Compound  Symmetry  Theory  N(E) within ~0.2 eV of E<sub>F</sub> [states/eV per atom]  Spin polarisation in the vicinity of the Fermi level [%]  Maximum spin magnetic moment on a single atom [μ_B]
orthorhombic IrCo  Pnma, No. 62  HSE06 hybrid DFT  0.429  -30.71  2.252